According to the study of a defect (r2SCAN, against HSE06's band edges), Ca substituting for In in ordered InSb0.5P0.5 in I-42d has a ΔH_f of the defect at E_F = E_VBM + E_g/2 in its most favorable growth limit of 1.55 eV.
At the r2SCAN+rVV10 level, Pb2Bi2Te5 in P-3m1 shows a shear elastic modulus of 16 GPa and an E of 40 GPa.
At the r2SCAN meta-GGA level, ThAgAsO in I4/mmm shows a net magnetic moment μ of 0.00 Bohr magnetons per atom.
According to HSE06 (on a learned potential's structures, which DFT didn't relax again where its forces were small, with any size correction from that potential's own relaxations, and in HSE06's lattice), corundum-type Mg4Ta2O9 (ion: Cu, by: interstitial, directions: 1) has a lowest barrier to long-range interstitial Cu migration with the HSE06 hybrid functional of 0.62 eV.
According to r2SCAN+rVV10, Cs3K(TeO3)2 in P-1 has a net magnetic moment μ of 0.00 Bohr magnetons per atom.
At the r2SCAN meta-GGA level, Sr5Ga2Ge in I4/mcm shows a formation energy of -0.46 eV/atom.
According to HSE06 hybrid DFT, La5Nd3O12 in I2_12_12_1 (remark: 4f levels left out) has a theoretical minimum vertical gap between the valence and conduction bands of 5.00 eV.
According to HSE06 hybrid DFT, NaTaW3O12 in C2/c has a net magnetic moment μ of 0.00 Bohr magnetons per atom.
At the HSE06 hybrid DFT level, BaSr3Ga2Nb2O12 in P4_2/mcm shows a theoretical E_g of 4.84 eV.
At the r2SCAN meta-GGA level, AuHf7O16 in P1 (spin polarisation off) shows a V/N of 11.2 Å³ per atom.
At the DFT-LDA level, BaZn3Al2 in Pnma shows a V/N of 19.3 Å³ per atom.
At the r2SCAN meta-GGA level, a (20-21) slab of niggliite (PtSn) shows a surface energy of 1.18 J/m2.
At the r2SCAN meta-GGA level, a (0001)-oriented HfPbB surface in P-3m1 shows a surface energy of 0.14 J/m2.
According to r2SCAN meta-GGA, Nd8Al3N6 in P-3m1 has a V/N of 19.1 Å³ per atom.
At the r2SCAN meta-GGA level, the (001) surface of W2Ni9Pt in I4/mmm (slab: large) shows a r²SCAN adsorption energy of H2O of -0.60 eV, a r²SCAN adsorption energy of NH3 of -1.03 eV and a r2SCAN adsorption energy difference (H2O minus NH3) of 0.43 eV.
According to r2SCAN meta-GGA, Ba5Sb2O2 in P4/mmm has a bulk modulus B of 40 GPa.
At the G0W0 from r2SCAN level, ordered Cs0.5Na0.5Si in I4_1/acd shows a theoretical G0W0 band gap of 1.82 eV.
At the HSEsol level, Zn16Ge15BiSb31Te in P1 shows a volumetric mass density of 5.74 g/cm³ and an energy relative to competing phases of 41 meV atom⁻¹.
According to r2SCAN meta-GGA, the (21-30) surface of Tc3Ge in P63/mmc has an E_vac − E_F of 4.37 eV.
According to r2SCAN meta-GGA, CsSc2ThAsTe3 in R3m has a formation energy of -1.46 eV/atom.
According to r2SCAN+rVV10, a (001)-oriented NaSr3AlAs2Se2 surface in P2/m has a surface energy of 0.61 J/m2.
According to DFT (PBEsol), CsNO3 in Pa-3 has a net magnetic moment μ of 0.00 Bohr magnetons per atom.
At the HSE06 hybrid DFT level, SnF2 in Pbcn shows a theoretical E_g of 3.94 eV.
According to r2SCAN+D4, Hf4TiPo2 in I4/mmm has a theoretical E_g of 0.00 eV.